* Mo(Ag) Σ3 (112)/[1-10] symmetric tilt grain boundary, bcc Mo host with Ag at the boundary, Γ = 1/0.73 atoms/nm²: PBEsol (remark: the same calculation in r2SCAN missed its lab check) ΔE_seg for the most stable segregation site, bulk Mo substitutional reference (negative = attractive) -0.37 eV